Calculations on InSrLi7 (Amm2) with r²SCAN yield a net magnetic moment of 0.0 μB/atom.